MgZnO2 in P-421m, neutral Zn vacancy (site 1 of 2), 32-atom cell | r2SCAN | average outward movement of the atoms coordinating the defect site 0.334 Å | largest displacement of a host atom 0.366 Å
ZrMoGe in Pnma | SCAN+rVV10 (remark: doubtful: it includes the strain energy of another functional's geometry) | heat of formation -0.71 eV/atom